## atomic H adsorbed on Ni/Si-terminated NiSi(111) precovered with 1.9 dmap per nm², 1.54 nm² cell, dmap: 1-dimethylamino-2-propoxide
rev-vdW-DF2 results
remark: the layer rearranges into a lower form than its reference
q_ads (Bader): -0.65 e
adsorption-induced work function shift Δφ: 0.00 eV
ω_max of the adsorbate (harmonic): 1969 1/cm